Simulation summary

Task: estimate the r2SCAN+rVV10 result for orthorhombic BiCa4AsN (Cmcm).
Answer: wavelength (dip in reflectance) 680 nm and reflectance (dip in reflectance) 4 %

Q: What does r2SCAN give for tetragonal GaIrTiSc (P4mm)?
A: The wavelength (dip in reflectance) is 400 nm and the reflectance (dip in reflectance) is 45 %.